PBEsol0 predicts that GaAlN2 (R3m) (R3m order with 50% unlike pairs) (remark: doubtful: it includes the strain energy of another functional's geometry) has a relative energy vs. the R3m ordering with 38% heteroatomic pairs of -0.672 meV/atom.